First-principles data

When an interstitial magnesium impurity in amorphous hydrogenated carbon (a-C:H, 36% H) (q = 0, cell-to-cell mean) is calculated with r²SCAN (remark: the glass is a bond-switching model), the atoms-in-molecules charge of Mg at the migration TS is 0.63 e, the total magnetic moment at the transition state of migration is 0.0 Bohr magnetons, the distance from Mg to its nearest atom at the transition state of migration is 2.14 angstrom and the strain energy of the amorphous host at the migration saddle point is 0.32 eV.
When Mg interstitial in a-SnO₂ (for q = +2, averaged over cells with only the lowest-energy site of each counted) is calculated with r²SCAN (remark: a learned potential made the glass), the Q_B(Mg) is 1.76 e and the total magnetic moment is 0.0 Bohr magnetons.